First-principles data

| compound | system | functional | remark | E_a (from the adsorbed state) [eV] | ΔE‡ measured from the separated reactants [eV] | activation energy of the reverse reaction starting from the adsorbed products [eV] | overall E_a (max. rise from any state to a later one, incl. desorption) [eV] |
|---|---|---|---|---|---|---|---|
| (101) surface of α-cristobalite SiO₂ with 4.9 fluorine atoms per square nanometer | etch step (*O)SiF3 + ClF3(g) → *OClF2 + SiF4(g) (ClF3 breaking the last Si-O back bond; once the site has reacted with 2 HF), supercell cross-section 1.63 nm² | HSE06-D3(BJ)//r2SCAN+rVV10 | r2SCAN+rVV10 missed its lab check on barriers; a higher saddle may lie on the way; a lower path may exist; other bonds change too; the saddle may be that of another motion | 1.25 | 0.88 | 1.16 | 1.25 |